Calculated properties

GW (G₀W₀@HSE06) gives Al3PAs2 (I-4m2) a calculated direct band gap of 2.831 eV.